DFT results

r²SCAN gives Ti3FeAs2 (Pmc2_1, #26) a bulk modulus of 147 GPa.
r²SCAN predicts that Mg2PdCu3 (R-3m, #166) has a magnetic moment per atom of 0.00 μ_B/atom.
DD-r2SCANH with spin-orbit coupling gives Ag2TiO3 (C2/c, #15) a calculated Eg of 2.89 eV.
r²SCAN gives G-phase Nb6Ni16Si7 an elastic shear modulus of 121 GPa and a Young's modulus (Y) of 311 GPa.